| compound | space group | case | functional | remark | result |
|---|---|---|---|---|---|
| NiSeO4 (nickel selenate) | Cmcm | - | r2SCAN+U | - | net magnetization 0.00 Bohr magnetons per atom |
| Tl2ZrSe3 | P21/m | - | G0W0@HSE06 | - | smallest direct quasiparticle gap from G0W0 on top of HSE06 1.42 eV; difference between the lowest direct and fundamental band gaps (E_dir − E_g) from G₀W₀ on top of HSE06 0.03 eV |
| FeSb2O6 | P42/mnm | (101) facet | r2SCAN | - | E_surf 0.96 J m-2 |
| Ba4Bi2O9 | P-1 | (10-2) surface | r2SCAN | - | E_surf 0.68 J m-2 |
| Fe2Co2Al7 | R-3m | - | r2SCAN | - | shear modulus 58 GPa; Young's modulus E 148 GPa |
| BaSbF5 | Pbcm | - | r2SCAN | - | shear modulus 18 GPa; Young's modulus E 45 GPa |
| CoGeAs | P21/c | - | r2SCAN | the magnetic order is undecided | maximum atomic magnetic moment μ_max 0.48 μB; spontaneous magnetization 0.00 T; modulus of the electron spin polarization P(E_F) 0.00 %; lowest energy among non-FM spin configurations, referenced to FM 0.0 meV per magnetic atom |
| Tl3PaF8 | Pm-3m | - | r2SCAN | - | average volume per atom 19.3 Å3/atom |